Calculated properties

Formula; Space group; Theory; Remark; Result; measured
(010) Hf3BN2 surface; Immm, no. 71; r2SCAN meta-GGA; on (010), next to B and Hf; "barrier to splitting gaseous N2 in r2SCAN 0.92 eV; barrier to splitting adsorbed N2 in r2SCAN 0.26 eV; energy of N2's fragments side by side in r2SCAN -3.22 eV"; -
RbGdHgS3; Cmcm; r2SCAN+rVV10; -; "density 5.54 g/cm³; energy above competing phases 24 meV/atom; cohesive energy 3.98 eV/atom"; -
BaNi2Al3; P6/mmm, no. 191; r2SCAN meta-GGA; -; formation energy -0.3 eV/atom; -
quaternary Heusler MnCoRhSn; F-43m; r2SCAN meta-GGA; -; "density 9.64 g/cm³; energy above competing phases 3 meV/atom; cohesive energy 4.53 eV/atom; states at Fermi level 0.30 per eV per atom"; -
ordered Sr6Hf0.75Zr0.25O8; Pm-3m, no. 221; r2SCAN meta-GGA; -; volume 17 Å³/atom; -
Cu2InAlSe3S; P1; HSE06 hybrid DFT; -; "calculated least direct gap 1.63 eV; calculated band gap with spin-orbit coupling 1.58 eV"; -
PrY7Pd40Sn8; I4/mmm, no. 139; r2SCAN meta-GGA; -; formation energy -0.7 eV/atom; -
α-Sn; -; r2SCAN+rVV10; -; formation energy 0.0 eV/atom; formation enthalpy -2.09 kJ/mol (grey tin, 298 K, relative to white tin)
Sr4Sn11TcO16; Pm, no. 6; r2SCAN meta-GGA; -; formation energy -1.7 eV/atom; -
L21 Au2HfIn; -; r2SCAN meta-GGA; -; bulk modulus 145 GPa; -
CrIn3Al8Sb12; P1, no. 1; r2SCAN+rVV10; -; volume 30 Å³/atom; -
(001) L10 PtCd surface; -; r2SCAN meta-GGA; -; surface energy 1.5 J/m2; -